compound, space group, system, theory, result
tetragonal In₂SiTe, I4̄2d, -, HSE06+D3, average volume per atom 30.5 Å3/atom
rhombohedral MoTeSe, R3m, -, rev-vdW-DF2, volumetric mass density 7.36 g/cm3; energy relative to the most stable decomposition products 23 meV atom⁻¹
Zr2VSi2, P4/mbm, (201) surface, DFT (r2SCAN), WF 4.12 eV
chalcopyrite CuInS₂, -, -, an optimally tuned hybrid (PBE-based), optimally tuned short-range exact-exchange fraction 24.7 %; Wannier function spread (tuning orbital) 3.83 Å²
orthorhombic NaCu₂Ta₄O₁₂, Pmmn, -, DFT (r2SCAN), average volume per atom 11.5 Å3/atom
orthorhombic Ir₃AuSn₄, Pmn2₁, -, DFT (r2SCAN), average volume per atom 20.1 Å3/atom
rhombohedral TiSn₂₇O₄₂, R3, -, rev-vdW-DF2, volumetric mass density 5.39 g/cm3; energy relative to the most stable decomposition products 45 meV atom⁻¹
triclinic PbBi₂₂TcAs₈Se₂₄, P1, -, r²SCAN+rVV10, magnetic moment 0.00 Bohr magnetons per atom
trigonal MnAu₃Sn₄, P3m1, -, DFT (r2SCAN), enthalpy of formation -0.12 eV/atom
orthorhombic Mo₂P, Pnma, (210)-oriented surface, DFT (r2SCAN), surface energy σ 2.11 J m⁻²
monoclinic RbHfAsSe, P2₁/m, -, r²SCANh, calculated bandgap 1.04 eV
rhombohedral Hf₃CO₄, R3̄m, (101̄7)-oriented surface, DFT (r2SCAN), surface energy σ 1.33 J m⁻²
La2GaAl3, P-6m2, -, DFT (r2SCAN), G 51 GPa; Young's modulus 122 GPa
orthorhombic AcNiC₂, Amm2, -, DFT (PBEsol), enthalpy of formation -0.19 eV/atom
monoclinic ZnBe₃Se₄, Cm, -, hybrid DFT (HSE06), HSE06 hole complexity factor 1.2; mh* in the lightest direction (HSE06) 0.27 m_e; largest principal hole effective mass (HSE06) 1.62 m_e; smallest HSE06-calculated vertical energy distance from the hole band to the next band near the VB edge 0.05 eV; assured HSE06 complexity factor for holes 1.2; assured hole density-of-states effective mass (HSE06) 0.57 m_e
hexagonal RbTaW₂Se₆, P6̄2m, -, hybrid DFT (HSE06), calculated Eg (direct) 1.54 eV